Computed values

| Formula | Case | Method | Remark | O–N bond length to the surface [Å] | O–Si bond length to the surface [Å] | Height h above the top non-H atom of the adsorbate-free slab [Å] |
|---|---|---|---|---|---|---|
| α-cristobalite SiO$_2$(101) surface with 4.9 NH$_2$ groups per nm² | O atom (bonded to N and Si of the surface) of reacted atomic O (turned into H2NO (with NH2 from the slab, on Si)), surface concentration Γ = 0.61 nm⁻² | r²SCAN+rVV10 | one of several forms of this termination; the surface is metastable, as it has a lower form; other products may be lower | 1.45 | 1.64 | 0.1 |